First-principles data

tetragonal Cd2SnSe4 in I-4, tetragonal, Cu at an interstitial site by r2SCAN+rVV10 => volume that one added Cu atom takes up 20.6 Å³, change of the cell's net moment with one Cu atom added 0.00 μB
orthorhombic Cd14SnSe16 in Cmm2, orthorhombic, Cu at an interstitial site by r2SCAN+rVV10 => volume that one added Cu atom takes up 11.7 Å³, change of the cell's net moment with one Cu atom added 0.00 μB
orthorhombic In18MoN20 in Pmn21, orthorhombic, Cu at an interstitial site by r²SCAN => volume that one added Cu atom takes up -0.5 Å³, change of the cell's net moment with one Cu atom added 0.00 μB
monoclinic LiInHfZrS6 in C2/c, monoclinic, Cu at an interstitial site by r2SCAN+rVV10 => volume that one added Cu atom takes up -2.3 Å³
triclinic Rb7LiHf22Te48 in P1, triclinic, Cu at an interstitial site by r2SCAN+rVV10 => volume that one added Cu atom takes up -0.9 Å³